Relaxed structures from a DFT study of a neutral Bi atom on Si's site in clean Si(001)-2×1, with its top two layers of Ge

They can include metastable forms and reference structures, such as a clean host or a free molecule. Learned potentials proposed many of the starting structures, and made any amorphous part.

A slab (BiGe32H32Si191, net moment 1 μB), relaxed in r2SCAN+rVV10 with the first 64 atoms held:
256
Lattice="15.3748 0 0 0 15.3748 0 0 0 32.5" pbc="T T F"
H 1.133 1.922 6
H 2.711 1.922 6
H 4.977 1.922 6
H 6.554 1.922 6
H 8.82 1.922 6
H 10.398 1.922 6
H 12.664 1.922 6
H 14.242 1.922 6
H 1.133 5.766 6
H 2.711 5.766 6
H 4.977 5.766 6
H 6.554 5.766 6
H 8.82 5.766 6
H 10.398 5.766 6
H 12.664 5.766 6
H 14.242 5.766 6
H 1.133 9.609 6
H 2.711 9.609 6
H 4.977 9.609 6
H 6.554 9.609 6
H 8.82 9.609 6
H 10.398 9.609 6
H 12.664 9.609 6
H 14.242 9.609 6
H 1.133 13.453 6
H 2.711 13.453 6
H 4.977 13.453 6
H 6.554 13.453 6
H 8.82 13.453 6
H 10.398 13.453 6
H 12.664 13.453 6
H 14.242 13.453 6
Si 0 1.922 6.968
Si 3.844 1.922 6.968
Si 7.687 1.922 6.968
Si 11.531 1.922 6.968
Si 0 5.766 6.968
Si 3.844 5.766 6.968
Si 7.687 5.766 6.968
Si 11.531 5.766 6.968
Si 0 9.609 6.968
Si 3.844 9.609 6.968
Si 7.687 9.609 6.968
Si 11.531 9.609 6.968
Si 0 13.453 6.968
Si 3.844 13.453 6.968
Si 7.687 13.453 6.968
Si 11.531 13.453 6.968
Si 0 0 8.327
Si 3.844 0 8.327
Si 7.687 0 8.327
Si 11.531 0 8.327
Si 0 3.844 8.327
Si 3.844 3.844 8.327
Si 7.687 3.844 8.327
Si 11.531 3.844 8.327
Si 0 7.687 8.327
Si 3.844 7.687 8.327
Si 7.687 7.687 8.327
Si 11.531 7.687 8.327
Si 0 11.531 8.327
Si 3.844 11.531 8.327
Si 7.687 11.531 8.327
Si 11.531 11.531 8.327
Si 1.922 0.001 9.681
Si 5.765 0 9.687
Si 9.609 0 9.682
Si 13.453 0 9.687
Si 1.922 3.844 9.681
Si 5.766 3.844 9.687
Si 9.609 3.844 9.682
Si 13.453 3.844 9.687
Si 1.922 7.687 9.681
Si 5.765 7.688 9.687
Si 9.609 7.688 9.682
Si 13.453 7.688 9.687
Si 1.922 11.529 9.68
Si 5.765 11.531 9.687
Si 9.609 11.531 9.682
Si 13.453 11.531 9.687
Si 1.921 1.923 11.037
Si 5.765 1.922 11.048
Si 9.61 1.922 11.039
Si 13.454 1.922 11.048
Si 1.921 5.766 11.037
Si 5.765 5.766 11.048
Si 9.61 5.766 11.038
Si 13.454 5.766 11.048
Si 1.922 9.608 11.037
Si 5.765 9.609 11.048
Si 9.61 9.609 11.039
Si 13.454 9.609 11.048
Si 1.921 13.452 11.033
Si 5.764 13.453 11.048
Si 9.61 13.453 11.037
Si 13.454 13.453 11.048
Si 0.007 1.922 12.402
Si 3.836 1.923 12.402
Si 7.693 1.921 12.402
Si 11.527 1.922 12.402
Si 0.007 5.766 12.403
Si 3.837 5.767 12.401
Si 7.693 5.766 12.401
Si 11.526 5.766 12.402
Si 0.007 9.608 12.402
Si 3.837 9.609 12.401
Si 7.693 9.61 12.401
Si 11.527 9.61 12.402
Si 0.009 13.451 12.4
Si 3.833 13.452 12.398
Si 7.693 13.452 12.4
Si 11.526 13.452 12.401
Si 3.83 -0.001 13.756
Si 7.698 -0.001 13.76
Si 11.527 -0.001 13.759
Si 0.009 3.845 13.762
Si 3.83 3.846 13.762
Si 7.692 3.844 13.76
Si 11.522 3.844 13.761
Si 0.013 7.688 13.764
Si 3.835 7.688 13.761
Si 7.698 7.688 13.761
Si 11.527 7.688 13.761
Si 0.011 11.53 13.76
Si 3.827 11.532 13.759
Si 7.693 11.531 13.76
Si 11.522 11.531 13.761
Si 0.017 15.373 13.758
Si 1.925 0.003 15.144
Si 1.919 3.847 15.144
Si 5.761 3.845 15.101
Si 9.607 3.842 15.135
Si 13.453 3.843 15.102
Si 1.925 7.689 15.144
Si 5.766 7.69 15.1
Si 9.613 7.69 15.136
Si 13.457 7.688 15.104
Si 1.918 11.529 15.145
Si 5.758 11.537 15.095
Si 9.607 11.531 15.137
Si 13.455 11.531 15.098
Si 5.76 15.369 15.091
Si 9.614 15.373 15.136
Si 13.462 15.366 15.095
Si 5.753 1.913 16.438
Si 13.466 1.912 16.441
Si 5.756 9.617 16.445
Si 1.922 1.928 16.514
Si 9.611 1.921 16.502
Si 1.922 5.769 16.512
Si 5.76 5.769 16.453
Si 9.611 5.767 16.499
Si 13.457 5.765 16.457
Si 1.921 9.607 16.517
Si 9.611 9.61 16.506
Si 13.459 9.612 16.453
Si 13.46 13.448 16.454
Si 1.922 13.454 16.508
Si 5.76 13.455 16.452
Si 9.611 13.452 16.505
Si 3.875 1.931 17.846
Si 7.646 1.903 17.815
Si 11.573 1.905 17.821
Si 15.346 1.922 17.847
Si 3.871 5.771 17.847
Si 7.662 5.773 17.829
Si 11.557 5.762 17.835
Si 15.348 5.769 17.849
Si 3.874 9.617 17.847
Si 7.651 9.625 17.825
Si 11.564 9.62 17.836
Si 11.564 13.441 17.834
Si 3.869 13.456 17.843
Si 7.657 13.457 17.831
Si 15.352 13.451 17.845
Si 15.345 9.603 17.852
Si 3.872 0.007 19.198
Si 15.327 -0.001 19.206
Si 7.624 3.83 19.153
Si 11.62 3.828 19.177
Si 15.341 3.847 19.207
Si 3.904 3.854 19.213
Si 3.876 7.694 19.207
Si 7.598 7.701 19.181
Si 11.581 7.689 19.186
Si 15.311 7.682 19.223
Si 3.898 11.538 19.211
Si 7.66 11.542 19.193
Si 11.58 11.532 19.215
Si 15.348 11.528 19.205
Si 7.636 15.372 19.2
Si 11.567 15.363 19.186
Si 9.613 3.654 20.338
Si 9.583 7.862 20.379
Si 1.914 0.004 20.484
Si 1.933 3.841 20.479
Si 1.911 7.697 20.483
Si 1.935 11.53 20.487
Si 9.611 11.547 20.487
Si 9.608 15.334 20.464
Si 5.748 0.008 20.638
Si 5.792 11.545 20.641
Si 13.473 11.524 20.649
Si 13.435 15.369 20.636
Si 13.471 3.848 20.669
Si 5.797 3.858 20.656
Si 5.747 7.704 20.665
Si 13.424 7.685 20.678
Si 1.926 1.925 21.823
Si 9.614 1.857 21.793
Si 1.934 5.767 21.796
Si 1.927 9.612 21.831
Si 9.629 9.657 21.838
Si 1.926 13.456 21.813
Si 9.611 13.45 21.831
Bi 9.662 5.736 21.948
Si 5.774 1.931 22.02
Si 13.455 1.912 22.022
Si 5.787 9.634 22.034
Si 13.437 9.613 22.047
Si 5.776 13.467 22.024
Si 13.455 13.45 22.02
Si 5.781 5.782 22.056
Si 13.461 5.763 22.079
Ge 7.773 1.856 23.325
Ge 11.467 2.051 23.338
Ge 3.775 5.645 23.343
Ge 0.058 1.78 23.369
Ge 3.797 2.07 23.363
Ge 0.098 5.899 23.35
Ge 0.054 9.465 23.37
Ge 7.77 9.506 23.368
Ge 11.451 9.667 23.371
Ge 3.803 9.762 23.368
Ge 3.791 13.332 23.354
Ge 11.484 13.302 23.37
Ge 0.062 13.58 23.355
Ge 7.746 13.633 23.38
Ge 11.699 5.69 23.734
Ge 7.527 5.995 23.722
Ge 2.875 0.013 24.197
Ge 0.989 3.834 24.2
Ge 2.879 7.706 24.202
Ge 0.977 11.523 24.2
Ge 8.694 11.578 24.192
Ge 10.558 15.363 24.182
Ge 8.635 3.914 24.263
Ge 10.779 7.73 24.687
Ge 8.201 0.07 25.041
Ge 3.353 3.861 25.046
Ge 11.048 11.5 25.032
Ge 0.512 15.364 25.05
Ge 11.012 3.736 25.132
Ge 0.517 7.678 25.055
Ge 3.342 11.55 25.05
Ge 8.236 7.857 25.2

A slab (BiGe32H32Si191, net moment 1 μB), relaxed in r2SCAN+rVV10 with the first 64 atoms held:
256
Lattice="15.3748 0 0 0 15.3748 0 0 0 32.5" pbc="T T F"
H 1.133 1.922 6
H 2.711 1.922 6
H 4.977 1.922 6
H 6.554 1.922 6
H 8.82 1.922 6
H 10.398 1.922 6
H 12.664 1.922 6
H 14.242 1.922 6
H 1.133 5.766 6
H 2.711 5.766 6
H 4.977 5.766 6
H 6.554 5.766 6
H 8.82 5.766 6
H 10.398 5.766 6
H 12.664 5.766 6
H 14.242 5.766 6
H 1.133 9.609 6
H 2.711 9.609 6
H 4.977 9.609 6
H 6.554 9.609 6
H 8.82 9.609 6
H 10.398 9.609 6
H 12.664 9.609 6
H 14.242 9.609 6
H 1.133 13.453 6
H 2.711 13.453 6
H 4.977 13.453 6
H 6.554 13.453 6
H 8.82 13.453 6
H 10.398 13.453 6
H 12.664 13.453 6
H 14.242 13.453 6
Si 0 1.922 6.968
Si 3.844 1.922 6.968
Si 7.687 1.922 6.968
Si 11.531 1.922 6.968
Si 0 5.766 6.968
Si 3.844 5.766 6.968
Si 7.687 5.766 6.968
Si 11.531 5.766 6.968
Si 0 9.609 6.968
Si 3.844 9.609 6.968
Si 7.687 9.609 6.968
Si 11.531 9.609 6.968
Si 0 13.453 6.968
Si 3.844 13.453 6.968
Si 7.687 13.453 6.968
Si 11.531 13.453 6.968
Si 0 0 8.327
Si 3.844 0 8.327
Si 7.687 0 8.327
Si 11.531 0 8.327
Si 0 3.844 8.327
Si 3.844 3.844 8.327
Si 7.687 3.844 8.327
Si 11.531 3.844 8.327
Si 0 7.687 8.327
Si 3.844 7.687 8.327
Si 7.687 7.687 8.327
Si 11.531 7.687 8.327
Si 0 11.531 8.327
Si 3.844 11.531 8.327
Si 7.687 11.531 8.327
Si 11.531 11.531 8.327
Si 1.922 0 9.682
Si 5.766 0 9.686
Si 9.609 0 9.682
Si 13.453 0 9.683
Si 1.922 3.843 9.682
Si 5.765 3.843 9.687
Si 9.609 3.843 9.682
Si 13.453 3.843 9.687
Si 1.922 7.687 9.683
Si 5.766 7.687 9.687
Si 9.609 7.687 9.682
Si 13.453 7.687 9.686
Si 1.922 11.532 9.682
Si 5.765 11.532 9.687
Si 9.609 11.532 9.682
Si 13.453 11.532 9.687
Si 1.922 1.921 11.04
Si 5.765 1.921 11.047
Si 9.609 1.921 11.039
Si 13.453 1.919 11.043
Si 1.921 5.765 11.039
Si 5.765 5.765 11.047
Si 9.61 5.765 11.039
Si 13.453 5.766 11.047
Si 1.921 9.61 11.039
Si 5.765 9.609 11.047
Si 9.61 9.61 11.039
Si 13.453 9.609 11.046
Si 1.922 13.453 11.04
Si 5.766 13.454 11.047
Si 9.609 13.453 11.039
Si 13.453 13.456 11.044
Si 0.003 1.918 12.399
Si 3.84 1.92 12.403
Si 7.691 1.92 12.402
Si 11.528 1.917 12.399
Si 0.004 5.764 12.402
Si 3.838 5.765 12.402
Si 7.692 5.764 12.401
Si 11.527 5.765 12.402
Si 0.004 9.61 12.402
Si 3.838 9.61 12.402
Si 7.692 9.611 12.401
Si 11.527 9.61 12.402
Si 0.003 13.456 12.399
Si 3.839 13.455 12.403
Si 7.692 13.454 12.402
Si 11.528 13.458 12.399
Si 0.007 0 13.764
Si 3.835 0 13.766
Si 7.693 0 13.764
Si 11.521 0 13.765
Si 0.003 3.839 13.756
Si 3.837 3.843 13.76
Si 7.697 3.842 13.761
Si 11.531 3.838 13.754
Si 0.003 7.687 13.76
Si 3.831 7.688 13.76
Si 7.695 7.687 13.758
Si 11.523 7.688 13.761
Si 0.003 11.536 13.757
Si 3.837 11.533 13.761
Si 7.697 11.532 13.762
Si 11.531 11.537 13.754
Si 1.92 0 15.142
Si 5.765 0 15.109
Si 9.605 0 15.142
Si 13.452 0 15.107
Si 1.917 3.832 15.126
Si 5.767 3.84 15.106
Si 9.619 3.831 15.126
Si 13.454 3.842 15.107
Si 1.917 7.687 15.136
Si 5.764 7.687 15.099
Si 9.607 7.687 15.136
Si 13.451 7.687 15.108
Si 1.917 11.543 15.127
Si 5.766 11.535 15.106
Si 9.619 11.544 15.126
Si 13.453 11.533 15.107
Si 1.922 1.922 16.509
Si 5.766 1.921 16.464
Si 9.608 1.921 16.509
Si 13.454 1.921 16.461
Si 1.902 5.752 16.487
Si 5.764 5.768 16.452
Si 9.626 5.751 16.485
Si 13.45 5.765 16.46
Si 1.902 9.623 16.486
Si 5.764 9.607 16.453
Si 9.627 9.624 16.485
Si 13.45 9.61 16.461
Si 1.922 13.453 16.51
Si 5.766 13.454 16.465
Si 9.608 13.454 16.51
Si 13.454 13.454 16.461
Si 3.87 1.917 17.848
Si 11.555 1.92 17.842
Si 15.351 1.925 17.844
Si 3.849 5.732 17.813
Si 7.678 5.724 17.811
Si 11.555 5.768 17.848
Si 15.345 5.759 17.847
Si 3.849 9.642 17.813
Si 11.555 9.607 17.848
Si 15.346 9.615 17.846
Si 7.679 9.651 17.811
Si 15.351 13.449 17.845
Si 3.87 13.458 17.848
Si 11.555 13.455 17.842
Si 7.661 1.922 17.85
Si 7.661 13.452 17.851
Si 3.702 7.687 19.091
Si 7.847 7.687 19.065
Si 3.891 0 19.222
Si 7.659 0 19.211
Si 11.575 0 19.206
Si 15.352 0 19.195
Si 3.862 3.837 19.21
Si 7.646 3.838 19.227
Si 11.559 3.842 19.197
Si 15.326 3.842 19.214
Si 11.592 7.687 19.219
Si 15.32 7.688 19.197
Si 3.863 11.537 19.211
Si 7.647 11.536 19.227
Si 11.56 11.533 19.198
Si 15.326 11.532 19.214
Si 1.926 0.001 20.497
Si 9.618 0.001 20.494
Si 1.911 3.84 20.499
Si 9.611 3.84 20.498
Si 1.866 7.688 20.52
Si 9.654 7.688 20.527
Si 1.911 11.534 20.499
Si 9.611 11.535 20.498
Si 13.473 0.001 20.626
Si 13.43 3.847 20.642
Si 13.431 11.53 20.642
Si 5.784 0.001 20.657
Si 5.742 3.795 20.651
Bi 5.792 7.688 20.723
Si 13.469 7.688 20.65
Si 5.742 11.581 20.651
Si 1.915 1.92 21.83
Si 9.609 1.92 21.828
Si 1.906 5.756 21.837
Si 9.588 5.751 21.844
Si 1.908 9.62 21.837
Si 9.589 9.625 21.843
Si 1.916 13.455 21.83
Si 9.61 13.455 21.829
Si 13.448 1.916 22.007
Si 13.447 5.764 22.027
Si 13.447 9.612 22.027
Si 13.45 13.46 22.007
Si 5.76 1.901 22.053
Si 5.762 13.475 22.053
Si 5.741 5.521 22.248
Si 5.742 9.855 22.249
Ge 3.767 1.79 23.385
Ge 11.483 1.778 23.358
Ge 0.041 2.046 23.355
Ge 7.754 2.057 23.377
Ge 0.049 5.637 23.367
Ge 3.712 5.873 23.443
Ge 11.466 5.903 23.367
Ge 3.713 9.505 23.445
Ge 11.467 9.472 23.368
Ge 0.049 9.735 23.368
Ge 0.042 13.325 23.355
Ge 7.755 13.316 23.377
Ge 3.767 13.588 23.384
Ge 11.483 13.597 23.356
Ge 7.791 5.593 23.45
Ge 7.791 9.781 23.451
Ge 8.675 -0.001 24.203
Ge 10.586 3.831 24.211
Ge 10.588 11.546 24.212
Ge 0.962 15.373 24.208
Ge 2.785 3.809 24.256
Ge 0.916 7.686 24.293
Ge 8.619 7.686 24.306
Ge 2.785 11.57 24.257
Ge 3.317 0.001 25.068
Ge 11.035 0 25.053
Ge 0.423 3.828 25.057
Ge 8.252 3.796 25.111
Ge 3.296 7.689 25.116
Ge 11.015 7.688 25.061
Ge 0.422 11.543 25.058
Ge 8.253 11.578 25.112

A slab (BiGe32H32Si191, net moment 1 μB), relaxed in r2SCAN+rVV10 with the first 64 atoms held:
256
Lattice="15.3748 0 0 0 15.3748 0 0 0 32.5" pbc="T T F"
H 1.133 1.922 6
H 2.711 1.922 6
H 4.977 1.922 6
H 6.554 1.922 6
H 8.82 1.922 6
H 10.398 1.922 6
H 12.664 1.922 6
H 14.242 1.922 6
H 1.133 5.766 6
H 2.711 5.766 6
H 4.977 5.766 6
H 6.554 5.766 6
H 8.82 5.766 6
H 10.398 5.766 6
H 12.664 5.766 6
H 14.242 5.766 6
H 1.133 9.609 6
H 2.711 9.609 6
H 4.977 9.609 6
H 6.554 9.609 6
H 8.82 9.609 6
H 10.398 9.609 6
H 12.664 9.609 6
H 14.242 9.609 6
H 1.133 13.453 6
H 2.711 13.453 6
H 4.977 13.453 6
H 6.554 13.453 6
H 8.82 13.453 6
H 10.398 13.453 6
H 12.664 13.453 6
H 14.242 13.453 6
Si 0 1.922 6.968
Si 3.844 1.922 6.968
Si 7.687 1.922 6.968
Si 11.531 1.922 6.968
Si 0 5.766 6.968
Si 3.844 5.766 6.968
Si 7.687 5.766 6.968
Si 11.531 5.766 6.968
Si 0 9.609 6.968
Si 3.844 9.609 6.968
Si 7.687 9.609 6.968
Si 11.531 9.609 6.968
Si 0 13.453 6.968
Si 3.844 13.453 6.968
Si 7.687 13.453 6.968
Si 11.531 13.453 6.968
Si 0 0 8.327
Si 3.844 0 8.327
Si 7.687 0 8.327
Si 11.531 0 8.327
Si 0 3.844 8.327
Si 3.844 3.844 8.327
Si 7.687 3.844 8.327
Si 11.531 3.844 8.327
Si 0 7.687 8.327
Si 3.844 7.687 8.327
Si 7.687 7.687 8.327
Si 11.531 7.687 8.327
Si 0 11.531 8.327
Si 3.844 11.531 8.327
Si 7.687 11.531 8.327
Si 11.531 11.531 8.327
Si 1.922 0 9.682
Si 5.765 0 9.686
Si 9.609 0 9.682
Si 13.453 0 9.683
Si 1.922 3.843 9.682
Si 5.766 3.843 9.687
Si 9.609 3.843 9.682
Si 13.453 3.843 9.687
Si 1.922 7.687 9.682
Si 5.765 7.687 9.687
Si 9.609 7.687 9.683
Si 13.453 7.687 9.686
Si 1.922 11.532 9.682
Si 5.766 11.532 9.687
Si 9.609 11.532 9.682
Si 13.453 11.532 9.687
Si 1.922 1.921 11.039
Si 5.766 1.921 11.047
Si 9.609 1.921 11.04
Si 13.453 1.919 11.044
Si 1.921 5.765 11.039
Si 5.766 5.765 11.047
Si 9.61 5.765 11.039
Si 13.453 5.766 11.046
Si 1.921 9.61 11.039
Si 5.766 9.609 11.047
Si 9.61 9.61 11.039
Si 13.453 9.609 11.046
Si 1.922 13.453 11.039
Si 5.766 13.454 11.047
Si 9.609 13.453 11.04
Si 13.453 13.456 11.043
Si 0.003 1.917 12.399
Si 3.839 1.921 12.402
Si 7.692 1.92 12.403
Si 11.528 1.918 12.399
Si 0.004 5.765 12.402
Si 3.839 5.764 12.401
Si 7.693 5.764 12.402
Si 11.527 5.765 12.402
Si 0.004 9.61 12.402
Si 3.839 9.611 12.401
Si 7.693 9.61 12.402
Si 11.527 9.61 12.402
Si 0.003 13.458 12.399
Si 3.84 13.455 12.402
Si 7.692 13.455 12.403
Si 11.528 13.457 12.399
Si 0.01 0 13.765
Si 3.838 0 13.764
Si 7.696 0 13.766
Si 11.524 0 13.764
Si 0 3.838 13.754
Si 3.835 3.843 13.762
Si 7.694 3.842 13.76
Si 11.528 3.839 13.757
Si 0.008 7.687 13.761
Si 3.836 7.688 13.758
Si 7.7 7.687 13.76
Si 11.528 7.688 13.76
Si 0 11.536 13.754
Si 3.834 11.533 13.761
Si 7.694 11.532 13.76
Si 11.528 11.536 13.756
Si 1.926 0 15.142
Si 5.766 0 15.109
Si 9.611 0 15.142
Si 13.454 0 15.107
Si 1.912 3.831 15.126
Si 5.765 3.84 15.106
Si 9.614 3.832 15.127
Si 13.452 3.842 15.107
Si 1.924 7.687 15.136
Si 5.767 7.688 15.099
Si 9.614 7.687 15.136
Si 13.455 7.687 15.108
Si 1.912 11.544 15.126
Si 5.764 11.535 15.106
Si 9.614 11.543 15.126
Si 13.452 11.533 15.107
Si 1.923 1.921 16.51
Si 5.765 1.921 16.465
Si 9.609 1.921 16.51
Si 13.452 1.921 16.461
Si 1.904 5.751 16.485
Si 5.767 5.768 16.452
Si 9.629 5.752 16.486
Si 13.455 5.765 16.46
Si 1.905 9.624 16.485
Si 5.768 9.607 16.452
Si 9.629 9.623 16.487
Si 13.456 9.61 16.46
Si 1.923 13.453 16.509
Si 5.765 13.454 16.464
Si 9.609 13.453 16.509
Si 13.452 13.454 16.461
Si 7.661 1.917 17.848
Si 11.555 1.925 17.845
Si 15.351 1.919 17.842
Si 3.852 5.724 17.811
Si 7.682 5.733 17.813
Si 11.56 5.759 17.846
Si 15.351 5.768 17.848
Si 7.682 9.643 17.813
Si 11.561 9.615 17.847
Si 15.351 9.607 17.848
Si 3.853 9.651 17.811
Si 11.555 13.45 17.844
Si 3.87 13.452 17.85
Si 7.661 13.458 17.848
Si 15.351 13.455 17.842
Si 3.87 1.923 17.851
Si 3.684 7.687 19.065
Si 7.829 7.688 19.091
Si 3.872 0 19.211
Si 7.641 0 19.222
Si 11.554 0 19.195
Si 15.331 0 19.206
Si 3.884 3.838 19.227
Si 7.668 3.837 19.211
Si 11.58 3.842 19.214
Si 15.346 3.842 19.198
Si 11.585 7.687 19.197
Si 15.314 7.687 19.219
Si 3.885 11.537 19.227
Si 7.669 11.538 19.21
Si 11.58 11.533 19.214
Si 15.347 11.533 19.198
Si 1.913 -0.001 20.494
Si 9.605 -0.001 20.497
Si 1.92 3.84 20.498
Si 9.62 3.841 20.499
Si 1.877 7.687 20.527
Si 9.665 7.687 20.52
Si 1.921 11.535 20.498
Si 9.621 11.535 20.5
Si 13.433 -0.001 20.626
Si 13.475 3.845 20.642
Si 13.476 11.528 20.642
Si 5.747 -0.001 20.657
Si 5.789 3.794 20.651
Bi 5.739 7.686 20.723
Si 13.437 7.687 20.65
Si 5.789 11.58 20.651
Si 1.921 1.919 21.829
Si 9.615 1.92 21.83
Si 1.942 5.75 21.843
Si 9.623 5.755 21.837
Si 1.943 9.624 21.844
Si 9.625 9.619 21.837
Si 1.922 13.455 21.829
Si 9.616 13.455 21.83
Si 13.456 1.915 22.007
Si 13.459 5.763 22.027
Si 13.458 9.611 22.027
Si 13.457 13.459 22.007
Si 5.769 1.899 22.053
Si 5.771 13.474 22.053
Si 5.789 5.52 22.249
Si 5.79 9.854 22.248
Ge 0.048 1.778 23.355
Ge 7.764 1.787 23.384
Ge 11.489 2.05 23.354
Ge 3.776 2.058 23.376
Ge 11.482 5.639 23.368
Ge 0.064 5.903 23.368
Ge 7.818 5.87 23.445
Ge 0.065 9.472 23.367
Ge 7.819 9.502 23.443
Ge 11.482 9.738 23.367
Ge 3.74 9.782 23.45
Ge 3.777 13.318 23.377
Ge 11.49 13.329 23.355
Ge 0.048 13.597 23.358
Ge 7.764 13.585 23.385
Ge 3.74 5.594 23.451
Ge 2.856 0.001 24.203
Ge 10.569 0.002 24.208
Ge 0.943 3.829 24.212
Ge 0.944 11.544 24.211
Ge 8.746 3.805 24.257
Ge 2.912 7.688 24.306
Ge 10.616 7.689 24.294
Ge 8.746 11.566 24.256
Ge 0.496 0 25.053
Ge 8.213 -0.001 25.068
Ge 3.278 3.797 25.112
Ge 11.109 3.831 25.057
Ge 0.516 7.687 25.061
Ge 8.235 7.686 25.116
Ge 11.108 11.546 25.056
Ge 3.279 11.578 25.111
